DFT results

Pb3SnSe3Te in P4mm, V_Pb^{0} (site 2 of 3), 32-atom cell, from the pure elements; PET-OMat-S (machine-learned potential) (remark: doubtful: it includes the strain energy of another functional's geometry); formation energy: 1.07 eV
CoNiZnGe in F-43m; BEEF-vdW (remark: doubtful: it includes the strain energy of another functional's geometry); formation energy: -0.14 eV atom⁻¹
Sc4Te4Se in C2/m; MACE-MPA-0 (machine-learned potential) (remark: without LO-TO splitting); highest-frequency Γ mode without LO–TO splitting: 209 cm^-1
KYTe4 in P4/nbm; MS1; orientationally averaged effective hole mass (harmonic average): 0.360 m₀
thallium metaphosphate(001) surface in P21/c, 18.1 Å film; N12; calculated E_g: 4.16 eV
La2Au4ZnGa3 in C222, Y substituting for La, 1 in 6; PBEsol; DOS within ~0.4 eV of E_F: 0.546 states/eV per atom
Co3Ni2Si5 in P4/mmm; PET-OMat-S (machine-learned potential); B_0: 192 GPa
Hf2RuGe2 in P4/mbm, Hf_Ru^{0}, 30-atom cell; rev-vdW-DF2; DOS within ~0.4 eV of E_F: 0.486 states/eV per atom
UCuSb2(101) surface in P4/nmm, 3.9 Å film; BEEF-vdW (remark: doubtful: it includes the strain energy of another functional's geometry); specific surface energy: 0.86 J m-2
ScHfRhZn in F-43m, Ni_Rh, 1 in 8; PBEsol; energy of substitution: 0.88 eV
Ca2Ti2SO5 in Fmm2; MACE-MPA-0 (machine-learned potential) (remark: doubtful: the cell and its end members may not have kept one structure); ΔE_mix vs. I4/mcm CaTiO3 and I4/mcm CaTiS3: -20.14 meV/atom
Co2Ni3Pt5Cu6 in P1; r2SCAN; atomic volume: 12.7 Å³ per atom
ordered BiOBr0.5I0.5, free-standing 2D crystal; HSE06 (remark: doubtful); electron affinity: 4.78 eV
HfRh3Ge2(10-10) surface in P63/mmc, 7.3 Å film; PBEsol; work function Φ: 4.73 eV
TiNbAlN in P-6m2, V_Al^{0} (next to 6 Al and 6 Nb), 32-atom cell; vdW-DF2; DOS within ~0.4 eV of E_F: 0.522 states/eV per atom
TiPd3 in I4/mmm, (100) surface, 5.8 Å film; r2SCAN; specific surface energy: 2.05 J m-2